Calculations on Ru-for-Al substitution at the CSL interface of Al₃Sc(111) and WC-type TaN(0001) (N-terminated) (one solute atom per 0.87 nm², matched at 1:4 surface cells, rotated by 0°, TaN strained by -1.6% and -1.6%) with RPBE (remark: not checked against measurements; an idealized interface, with no sites tried inside the TaN) yield a ΔE_seg for the lowest-energy segregation site, bulk Al₃Sc substitutional reference (negative = attractive) of -0.18 eV.
Calculations on atomic Ni adsorbed on Ni-terminated δ-Ni2Si(100) (axes b < a < c) precovered with 1.9 PF3 per nm² (1.05 nm² cell) with rev-vdW-DF2 yield a total net Bader charge summed over the adsorbate atoms of -0.07 e, a work function change upon adsorption, ΔΦ of -0.04 eV and a highest harmonic vibrational frequency of the adsorbate of 207 cm-1.